First-principles data

Compound  Symmetry  System  Theory  Result
thorium cobalt silicide (Th7Co4Si9)  P-6  -  r²SCAN  formation enthalpy -0.7 eV per atom
HfZrC  F-43m  neutral C vacancy  r²SCAN  change in total cell magnetization due to one vacancy 0.00 μ_B